| crystal | space group | system | functional | result |
|---|---|---|---|---|
| Si | - | p-type conduction | HSE06 with spin–orbit coupling | highest power factor normalised by the relaxation time at 300 K 16 ×10¹⁰ W/(m K² s); highest power factor normalised by the relaxation time at 600 K 42 ×10¹⁰ W/(m K² s); highest power factor normalised by the relaxation time at 900 K 75 ×10¹⁰ W/(m K² s) |
| Ba2SrGa2As4 | C2/m | holes | HSE06 with spin–orbit coupling | peak relaxation-time-normalized power factor at 300 K with S at least 100 μV K⁻¹ in absolute value 8.0 ×10¹⁰ W/(m K² s) |
| BaTiF6 | R-3m | p-type conduction | r2SCAN with spin–orbit coupling | highest power factor normalised by the relaxation time at 300 K 9.7 ×10¹⁰ W/(m K² s); highest power factor normalised by the relaxation time at 600 K 22 ×10¹⁰ W/(m K² s); highest power factor normalised by the relaxation time at 900 K 28 ×10¹⁰ W/(m K² s) |
| Cu2ZnGeTe3S | Cm | electron carriers | HSE06 with spin–orbit coupling | highest power factor normalised by the relaxation time at 300 K 3.3 ×10¹⁰ W/(m K² s); highest power factor normalised by the relaxation time at 600 K 11 ×10¹⁰ W/(m K² s); highest power factor normalised by the relaxation time at 900 K 22 ×10¹⁰ W/(m K² s) |